r2SCAN on HSE06 geometries gives the Ga–Ni complex (Ga_Si–Ni_i) in diamond cubic Si (No. 227) (charge 0, spin 1/2, about Cs symmetry, nucleus: Si with 1 Ni at 2.31 Å and 4 Si at 2.35 to 2.46 Å, 2.31 Å from the atom with the most spin) (remark: the isotropic part lacks core polarization) a ²⁹Si a_iso of -16.1 MHz and a ²⁹Si dipolar hyperfine coupling T (A∥ = a_iso + 2T) of -9.41 MHz.

PBEsol on HSE06 geometries predicts that the complex formed by a vanadium-for-Si substitution and H in an interstitial position in 4H-CSi (4H polytype, charge +1, spin 1/2, on the quasi-cubic site of Si, about C1 symmetry, nucleus: Si with 4 C at 1.85 to 1.95 Å and 1 V at 2.58 Å, 2.58 Å from the atom with the most spin) (remark: the isotropic part lacks core polarization) has a ²⁹Si a_iso of -16.0 MHz and a ²⁹Si dipolar hyperfine coupling T (A∥ = a_iso + 2T) of -0.38 MHz.